Calculated properties

HSE06 gives SnCu2S3 (space group Cc, no. 9) a calculated energy gap of 0.59 eV.

PBE0 gives ZrCl3 (space group Pmmn, no. 59) a calculated energy gap of 2.11 eV.

HSE06 gives AgDyGe (space group P-62m, no. 189) (remark: 4f levels left out) a calculated energy gap of 0.00 eV.

HSE06 predicts that InTlP2Se6 (space group P-1, no. 2) has a calculated energy gap of 2.18 eV.

r2SCANh predicts that Fe2OCl4 (space group P-1, no. 2) has a calculated energy gap of 3.03 eV.

HSE06 gives rocksaline MoMgN2 a calculated energy gap of 1.24 eV.

HSE06 predicts that Bi2Ca2KCs (space group Pmn2_1, no. 31) has a calculated energy gap of 1.47 eV.

PBE gives Pt2KB2 (space group Fddd, no. 70) a calculated energy gap of 0.00 eV.